DFT results

crystal	symmetry	method	remark	ΔE<sub>f</sub> [eV per atom]
Bi1 Hf1 K1 O6 Ti1	F-43m, #216	HSE	doubtful: it includes the strain energy of another functional's geometry	-2.45
Mo2Sb3	R-3c	HSE	doubtful: it includes the strain energy of another functional's geometry	0.22
Ag6 P1 Sb1 Te6	R3m, #160	r²SCAN	-	-0.04
Ge1 Ir1 Ti1	P-6m2, #187	LDA+SOC	doubtful: it includes the strain energy of another functional's geometry	-0.75
ordered WTe<sub>1.25</sub>S<sub>0.75</sub>	Cm, #8	r²SCAN	doubtful: it includes the strain energy of another functional's geometry	-0.37
ordered Mg<sub>0.25</sub>Cd<sub>0.75</sub>Po	P-43m, #215	BEEF-vdW	-	-0.37
As2 Cs3 In3	R-3m, #166	r²SCAN	-	-0.23
Ga1 Se1 Te1 Tl1	R3m, #160	r²SCAN+D3(BJ)	doubtful: it includes the strain energy of another functional's geometry	-0.28
Mo2 Se6 V1	P-31m, #162	BEEF-vdW	-	-0.49
Ag4 Mg1 Sn2 Sr1	R-3m, #166	WC	doubtful: it includes the strain energy of another functional's geometry	-0.25
ordered AgCNSe<sub>0.5</sub>S<sub>0.5</sub>	Pm, #6	PET-MAD-S 1.6 (machine-learned potential)	-	0.23
Li3 O4 U1	P2/c, #13	HSE	doubtful: it includes the strain energy of another functional's geometry	-2.72